Compound	Symmetry	System	Method	Remark	Specific surface energy [J/m2]
Mg5Al2Te8	I-4m2	(100) surface	DFT (r2SCAN)	-	0.33
orthorhombic Ca₃Bi₂O	#63	(110) facet	r2SCAN+rVV10	-	0.69
Zr4GeC3	P63/mmc	(20-23) surface	DFT (r2SCAN)	-	2.30
monoclinic Ag₂InGaTe₂Se₂	#5	(001) facet	r2SCAN+rVV10	-	0.65
rhombohedral CoGa₄	#166	(11-26) facet, NM calculation	DFT (r2SCAN)	-	1.10
BiIn3S6	P21/m	(101) surface	r2SCAN+rVV10	-	0.44
rhombohedral V₆Mo	#148	(4-3-11) facet	DFT (r2SCAN)	-	2.95
orthorhombic FePd₅	#65	(151) facet	DFT (r2SCAN)	-	1.73
orthorhombic inverse perovskite Ca₃SiO	#62	(121) facet	DFT (r2SCAN)	-	0.86
C15 ZrCo₂	-	(211) facet	DFT (r2SCAN)	-	2.41
spinel CoCr₂O₄	-	(310) facet	DFT (r2SCAN)	may be polar	1.96
hexagonal Ti₅CuBi₃	#193	(21-30) facet	DFT (r2SCAN)	-	1.17
orthorhombic Sc₃Ge₂S	#71	(103) facet	DFT (r2SCAN)	-	0.85
Sr6Nb2O11	P1	(001) surface	r2SCAN+rVV10	may be polar	1.38
orthorhombic Sr₃ZnAl₄	#59	(100) facet	DFT (r2SCAN)	-	0.75
monoclinic Ag₅Au₅Zn₂	#12	(001) facet	DFT (r2SCAN)	-	1.02
Cs3PdF5	P4/mbm	(100) surface	r2SCAN+rVV10	-	0.34
ZrGeTe4	Cmc21	(010) surface	r2SCAN+rVV10	-	0.19
rhombohedral BiSc₃Te₂	#166	(10-11) facet	r2SCAN+rVV10	-	0.97
Y2In2Se5	P3m1	(11-20) surface	r2SCAN+rVV10	-	0.64
tetragonal HfPdCu	#107	(001) facet	DFT (r2SCAN)	-	2.09
orthorhombic Mn₆FeCo₅	#71	(101) facet	DFT (r2SCAN)	-	2.42
KAu3In4	P4/mmm	(001) surface	r2SCAN+rVV10	-	0.69
orthorhombic Pr₂Rh₂Cu	#64	(011) facet	DFT (r2SCAN)	-	1.29
orthorhombic Hf₈Ni₄N	#74	(211) facet, NM calculation	DFT (r2SCAN)	-	2.26
tetragonal MnFe₂Co₄Ge	#139	(114) facet	DFT (r2SCAN)	-	2.38
A15 Mo3Ga	Pm-3n	(100) surface	DFT (r2SCAN)	-	2.79
hexagonal BaAl₂O₄	#173	(10-12) facet	r2SCAN+rVV10	-	1.66
Ca3WO6	P21/c	(111) surface	DFT (r2SCAN)	-	1.20
hexagonal Ti₅Sn₃O	#193	(11-22) facet	DFT (r2SCAN)	-	1.33
tetragonal Tl₂MgSnTe₄	#121	(110) facet	r2SCAN+rVV10	-	0.30
monoclinic CsPdBi	#11	(001) facet	r2SCAN+rVV10	-	0.13